{"compound": "trigonal ZnB₂C₈N₈", "space_group": "No. 164", "method": "r²SCAN+rVV10", "elastic constant (C11) [GPa]": 44.6, "elastic constant (C12) [GPa]": 24.7, "elastic constant (C13) [GPa]": 8.9, "elastic constant (C33) [GPa]": 31.3, "elastic constant (C44) [GPa]": 5.9, "elastic constant (C14) [GPa]": -3.1}
{"compound": "Li5MnO4", "space_group": "P-1", "method": "r²SCAN+U", "volume [Å³/atom]": 8.5}